MgSc2GeO6 (P-3m1) by DFT (r2SCAN) => volume per atom 11.9 Å3/atom
Ti<sub>2</sub>ZrScP<sub>2</sub> (I4mm) by optB88-vdW => volume per atom 16.6 Å3/atom
AlGaLu<sub>3</sub>N<sub>5</sub> (I4mm) by MS-B86bl => volume per atom 12.2 Å3/atom
AlBN<sub>2</sub> (Pmc2<sub>1</sub>) by PET-OMat-S (machine-learned potential) => volume per atom 8.2 Å3/atom